{"formula": "Mn4AlC2As", "sg": "P-6m2", "case": "(11-20) surface, 4.4 Å film", "xc": "HSE06 hybrid DFT", "electronic density of states near the Fermi level (within about 0.2 eV) [states/eV per atom]": 0.260, "DOS spin polarization near EF [%]": -5.53, "maximum site-projected spin moment [μ_B]": 3.183}